DFT results

Crystal & Theory & Result \\
\hline
P2/c ZnWO4(110) on P21/c La2SiO5(10-1) & r2SCAN+rVV10 with HSE06 band edges & valence band offset E_v(ZnWO4) − E_v(La2SiO5) -0.779 eV; conduction band offset E_c(ZnWO4) − E_c(La2SiO5) -2.67 eV \\
Fd-3m Si(100) on Fm-3m MgSe(100) & r2SCAN+rVV10 with HSE06 band edges & valence band offset E_v(Si) − E_v(MgSe) 1.18 eV; conduction band offset E_c(Si) − E_c(MgSe) -0.245 eV \\
hexagonal Si3N4(10-10)/rhombohedral Ba3As2O8(01-12) heterojunction & r2SCAN+rVV10 with HSE06 band edges & valence band offset E_v(Si3N4) − E_v(Ba3As2O8) 1.76 eV; conduction band offset E_c(Si3N4) − E_c(Ba3As2O8) 1.29 eV \\
hexagonal Si3N4(10-10)/rhombohedral Bi2GeTe4(0001) heterojunction & r2SCAN+rVV10 with HSE06 band edges & valence band offset E_v(Si3N4) − E_v(Bi2GeTe4) -1.56 eV; conduction band offset E_c(Si3N4) − E_c(Bi2GeTe4) 3.89 eV \\
cubic NaCl(110)/orthorhombic La3TaO7(001) heterojunction, coincidence cell 2 & r2SCAN+rVV10 with HSE06 band edges & valence band offset E_v(NaCl) − E_v(La3TaO7) -0.267 eV; conduction band offset E_c(NaCl) − E_c(La3TaO7) 1.49 eV \\
Fm-3m PbF2(111) on Cmc21 Ag5SbS4(110) & r2SCAN+rVV10 with HSE06 band edges & valence band offset E_v(PbF2) − E_v(Ag5SbS4) -1.87 eV; conduction band offset E_c(PbF2) − E_c(Ag5SbS4) 2.08 eV \\
cubic BaTe(100)/orthorhombic Rb2PtS2(001) heterojunction & r2SCAN+rVV10 with HSE06 band edges & valence band offset E_v(BaTe) − E_v(Rb2PtS2) -1.19 eV; conduction band offset E_c(BaTe) − E_c(Rb2PtS2) -1.55 eV \\
Pm-3m KNiF3(100) on Pm-3m BaSnO3(100) & r2SCAN+rVV10 with HSE06 band edges & valence band offset E_v(KNiF3) − E_v(BaSnO3) -1.44 eV; conduction band offset E_c(KNiF3) − E_c(BaSnO3) 2.22 eV \\
orthorhombic Ca2SnO4(010)/hexagonal GaN(0001)A heterojunction & r2SCAN+rVV10 with HSE06 band edges & valence band offset E_v(Ca2SnO4) − E_v(GaN) -1.24 eV; conduction band offset E_c(Ca2SnO4) − E_c(GaN) 0.0370 eV \\
cubic MgS(100)/orthorhombic SrSnO3(010) heterojunction & r2SCAN+rVV10 with HSE06 band edges & valence band offset E_v(MgS) − E_v(SrSnO3) 1.02 eV; conduction band offset E_c(MgS) − E_c(SrSnO3) 1.28 eV \\
cubic SrSe(100)/cubic PbSe(100) heterojunction & r2SCAN+rVV10 with HSE06 band edges & valence band offset E_v(SrSe) − E_v(PbSe) -1.15 eV; conduction band offset E_c(SrSe) − E_c(PbSe) 1.48 eV \\
F-43m CdSe(110) on F-43m InAs(110) & r2SCAN+rVV10 with HSE06 band edges & valence band offset E_v(CdSe) − E_v(InAs) -0.807 eV; conduction band offset E_c(CdSe) − E_c(InAs) 0.293 eV \\